{"formula": "2H-aluminium nitride", "case": "Mn replacing Al, charge +2, spin 1, about C3v symmetry, nucleus: Al with 4 N at 1.86 to 1.98 Å, 3.15 Å from the atom with the most spin, mean of 6 alike", "xc": "PBEsol on HSE06 geometries", "remark": "the isotropic part lacks core polarization", "²⁷Al Fermi contact coupling A_iso [MHz]": 7.29, "²⁷Al dipolar hyperfine coupling b (A_∥ = a_iso + 2b) [MHz]": 1.10}
{"formula": "alpha-aluminum(III) oxide", "sg": "R3̄c", "case": "defect pair of Hf replacing Al and an Al vacancy, charge -3, spin 1/2, about C1 symmetry, nucleus: Al with 6 O at 1.81 to 2.00 Å, 3.42 Å from the atom with the most spin", "xc": "HSE06", "remark": "the isotropic part lacks core polarization", "²⁷Al Fermi contact coupling A_iso [MHz]": 20.3, "²⁷Al dipolar hyperfine coupling b (A_∥ = a_iso + 2b) [MHz]": 0.86}